First-principles data

| Crystal | Space group | System | Functional | Remark | Result |
|---|---|---|---|---|---|
| 1T-TaSe$_{2}$–monolayer PtSe$_{2}$ interface | - | - | r2SCAN+rVV10 | - | ΔE$_{vac}$ on adding the sheet -0.021 eV |
| VBe$_{2}$RbF$_{8}$ | R$\bar{3}$ | - | r2SCAN+SOC | - | magnetocrystalline anisotropy coefficient -0.15 MJ/m³; MCA energy -0.15 meV per magnetic atom |
| Bi$_{3}$Au$_{4}$Sb | Pm$\bar{3}$m | - | r2SCAN+rVV10 | - | ΔH$_{f}$ (incl. SOC) 0.069 eV atom⁻¹ |
| Al$_{2}$Se$_{5}$ | C2/m | mobile holes (h⁺) | HSE06+SOC | - | Seebeck coefficient α for a doping density of 1e+18/cm³ at 900 K 720 μV/K; Seebeck coefficient α for a doping density of 1e+19/cm³ at 900 K 522 μV/K; Seebeck coefficient α for a doping density of 1e+20/cm³ at 900 K 325 μV/K; Seebeck coefficient α for a doping density of 1e+21/cm³ at 900 K 137 μV/K |
| InAu$_{2}$Er$_{2}$ | P4/mbm | - | r2SCAN | - | width of the hyperbolic frequency range 0.00 eV |
| TiSrO$_{3}$ | R$\bar{3}$c | Cl substitutional on O, in the growth that favours it most | r2SCAN with HSE06 band edges | further charges may be stable; By its imaginary polar vibration the perfect crystal would distort at 0 K, and these numbers are for the undistorted form | defect formation energy of the +1 charge state for E$_{F}$ at the valence band edge -0.87 eV |
| Na2Se2O7 | P-1 | at 300 K | r2SCAN | - | phonon thermal conductivity in the b direction inside one 100 nm grain 1.1 W/m·K |
| BiLaS$_{3}$ | P2$_{1}$/m | - | HSE06+SOC | - | undoped thermopower S at 600 K with relaxation time inversely proportional to the DOS -968 μV/K |
| InCu$_{6}$O$_{8}$ | Fm$\bar{3}$m | - | HSE06 | - | size of the largest magnetic moment inside any copper atomic sphere 0.71 Bohr magnetons; size of the largest magnetic moment inside any oxygen atomic sphere 0.18 Bohr magnetons |
| double perovskite TiMgLa$_{2}$O$_{6}$ | - | on the r2SCAN structure | G0W0@PBE | - | theoretical minimum direct band gap 5.21 eV |
| In$_{2}$Ir$_{4}$SrGe$_{4}$ | I$\bar{4}$2m | 193Ir nuclear gamma resonance (NGR) spectrum | r2SCAN | - | ΔE$_{Q}$(Ir) -2.48 mm/s; electric field gradient V$_{zz}$ at Ir -16.0 ×10²¹ V/m²; quadrupole asymmetry parameter for iridium 0.11 |
| NbGaSr$_{2}$O$_{6}$ | I4/m | antisite Ga on the Nb sublattice, in the growth that favours it most | r2SCAN with HSE06 band edges | - | midgap formation energy -0.06 eV |